DFT results

| crystal | system | theory | remark | result |
|---|---|---|---|---|
| Ru(10-15) with adsorbed CHCCCH | - | rev-vdW-DF2 | - | closest C(ads)–Ru(surf) contact 2.07 angstrom; max. C-H bond length (adsorbate) 1.11 angstrom; largest C-C bond length inside the adsorbate 1.43 angstrom |
| wurtzite-type AlN with ytterbium substituted on 25% of the cation sites | σ = 0, Al36Yb12N48 SQS (one configuration), lowest path found for P reversal of 48 f.u., no constraint on the path | HSE06 on r²SCAN+rVV10 geometries | 4f levels left out | theoretical energy band gap (at the transition state) 4.13 eV |